Task: estimate the rev-vdW-DF2 result for AlB2-type NbB2 [P6/mmm].
Answer: DOS within ~0.2 eV of E_F 0.336 states/eV per atom and average Fermi velocity 8.338 10⁵ m/s

Task: estimate the LAK result for orthorhombic yttria [Pbcn].
Answer: electron band mass 1.21 mₑ

Q: What does PET-MAD-S 1.6 (machine-learned potential) give for orthorhombic Sn5SSe2Te2 [Imm2]?
A: The ΔH_f is -0.34 eV atom⁻¹.

Q: What does mBJ give for hexagonal scandium aluminate [P63/mmc]?
A: The electron band mass is 1.83 mₑ.

Q: What does MS2 give for cubic WBaO3 [Pm-3m] (remark: doubtful: it includes the strain energy of another functional's geometry)?
A: The ΔH_f is -2.35 eV atom⁻¹.

Task: estimate the PBE result for tetragonal Ga2NP [P-4m2] (-3.6% uniaxial strain along [100], other dimensions held).
Answer: average nearest-neighbor distance ⟨d_NN⟩ 2.096 angstrom, d_min(P–first shell) 2.280 angstrom and maximum first-shell bond length around phosphorus 2.292 angstrom

Task: estimate the LDA result for monoclinic ZrHfCo4Si4 [C2/m].
Answer: DOS within ~0.2 eV of E_F 0.551 states/eV per atom

Q: What does PBE+D3(BJ) give for monoclinic ReMoTe4 [Cm] (+1.5% shear strain between [010] and [100])?
A: The DOS within ~0.2 eV of E_F is 0.445 states/eV per atom, the E_strained − E_unstrained is 0.371 meV per atom and the shear stress component is 0.327 GPa.